Calculated properties

At the r²SCAN+rVV10 level, C$_{20}$H$_{10}$Cl$_2$N$_2$ in No. 15 shows an effective mass of holes at 14° to the bc-plane normal of 2.1 mₑ, a hole effective mass at 14° from the c axis of 2.3 mₑ and a hole mass along the b-axis of 9.9 mₑ.

According to r²SCAN+rVV10, bromophenylboronic acid in No. 2 has a hole mass along the b-axis of 1.1 mₑ, a m$_h$ at 13° to the (001) plane normal of 3.6 mₑ and an effective mass of holes at 3° to the bc-plane normal of 17 mₑ.

According to r²SCAN+rVV10, GdNa$_3$Br$_3$Cl$_3$ in No. 146 has a hole effective mass in the ab plane of 2.5 mₑ and a hole effective mass along c of 33 mₑ.

At the r²SCAN+rVV10 level, TlOsH2Br8 in C2/m shows a hole effective mass at 2° from the c axis of 0.53 mₑ, a hole mass along the b-axis of 1.3 mₑ and an effective mass of holes at 2° to the bc-plane normal of 3.9 mₑ.

At the r²SCAN+rVV10 level, C$_9$H$_{14}$F$_6$N$_3$P in No. 2 shows a m*$_h$ (11° off [10$\bar{1}$]) of 11 mₑ.

According to r2SCAN, TeOF$_2$ in No. 4 has a hole mass along the b-axis of 2.0 mₑ, a hole eff. mass (36° from a) of 4.0 mₑ and a m$_h$ at 36° to the (001) plane normal of 7.0 mₑ.

According to r2SCAN, PmSeO$_3$Cl in No. 62 has a hole effective mass along the a axis of 3.7 mₑ, a hole effective mass along c of 9.7 mₑ and a hole mass along the b-axis of 10 mₑ.

At the r²SCAN+rVV10 level, RbNa2ScCl6 in C2 shows a hole mass along the b-axis of 4.1 mₑ and a hole eff. mass (3° from a) of 11 mₑ.

At the r2SCAN level, Sr15Pd5O24 in C2 shows a hole effective mass along the a axis of 16 mₑ.

At the r2SCAN level, Sr3CuRhO6 in C2/c shows a hole mass along the b-axis of 3.3 mₑ, an effective mass of holes at 21° to the bc-plane normal of 5.8 mₑ and a hole effective mass at 21° from the c axis of 8.8 mₑ.

At the r²SCAN+rVV10 level, C$_{42}$H$_{30}$N$_2$O$_2$ in No. 2 shows a hole eff. mass (14° from a) of 4.2 mₑ, a m*$_h$ (18° off [1$\bar{1}$0]) of 9.5 mₑ and a m$_h$ at 16° to the (001) plane normal of 23 mₑ.

At the r2SCAN level, ScAgNa$_2$F$_6$ in No. 146 shows a hole effective mass in the ab plane of 35 mₑ and a hole effective mass along c of 25 mₑ.